Formula & System & Method & Remark & Result \\
\hline
bare TiO2-terminated tetragonal SrTiO3(001) after adsorption of 7.4 HF per nm² & reaction HF(g) → HF(surface, split or whole), 1.21 nm² slab cell & RPBE//r2SCAN+rVV10 & not checked against measurements; a rebuilt layer, which a real surface needn't reach & mean reaction energy between zero coverage and this coverage -1.30 eV; mean energy of reaction for raising the coverage from 5.0 per nm² to this value -1.02 eV \\
rearranged form of fluorinated monoclinic HfO2(-111), with F, after adsorbing 1.5 HF per nm² & reaction HF(g) → HF(surface, split or whole), 1.31 nm² cell & HSE06//r2SCAN+rVV10 & not checked against measurements; a rebuilt layer, which a real surface needn't reach & mean reaction energy between zero coverage and this coverage -1.25 eV; mean energy of reaction for raising the coverage from 0.8 per nm² to this value -1.61 eV \\
rearranged form of fluorinated α-Al2O3(1-102), with terminal F and bridging F, after adsorbing 1.6 HF per nm² & reaction HF(g) → HF(surface, split or whole), 1.22 nm² slab cell & r2SCAN+rVV10 & not checked against measurements; a rebuilt layer, which a real surface needn't reach & mean reaction energy between zero coverage and this coverage -1.61 eV; mean energy of reaction for raising the coverage from 0.8 per nm² to this value -2.29 eV \\
bare Al(100) following iodine adsorption, 6.3 × 10¹⁴ cm⁻² I added & reaction I(g) → I(surface), 1.27 nm² slab cell & RPBE//r2SCAN+rVV10 & r2SCAN+rVV10 missed its lab check; a rebuilt layer, which a real surface needn't reach & mean reaction energy between zero coverage and this coverage -2.07 eV \\
rearranged form of α-cristobalite SiO2(101) with NH2, after replacing 4.9 NH2 per nm² by F & reaction NH2(surface) + 1/2 F2(g) → F(surface) + 1/2 N2(g) + H2(g), 1.63 nm² cell & RPBE//r2SCAN+rVV10 & not checked against measurements; a rebuilt layer, which a real surface needn't reach; the surface is metastable, as it has a lower form & mean reaction energy between zero coverage and this coverage -2.72 eV \\
F-saturated Si(111) (one F bonded to each top Si atom) after 3.5 F per nm² has been adsorbed & reaction 1/2 F2(g) → F(surface), 1.15 nm² slab cell & HSE06//r2SCAN+rVV10 & r2SCAN+rVV10 missed its lab check on metals; a rebuilt layer, which a real surface needn't reach & mean reaction energy between zero coverage and this coverage -3.65 eV; mean energy of reaction for raising the coverage from 1.7 per nm² to this value -4.13 eV \\
clean InP(110) surface after uptake of 1.4 Br atoms/nm² & reaction 1/2 Br2(g) → Br(surface), 1.47 nm² slab cell & RPBE//r2SCAN+rVV10 & r2SCAN+rVV10 missed its lab check on metals & mean reaction energy between zero coverage and this coverage -1.03 eV \\
H-passivated 4H-SiC(000-1), one H on each outermost C, after 12.2 O per nm² have been taken up & reaction H2O(g) → O(surface) + H2(g), 0.98 nm² slab cell & rev-vdW-DF2//r2SCAN+rVV10 & r2SCAN+rVV10 missed its lab check on metals; a rebuilt layer, which a real surface needn't reach; on the hexagonally stacked one of this polytype's two terraces & mean reaction energy between zero coverage and this coverage -0.70 eV \\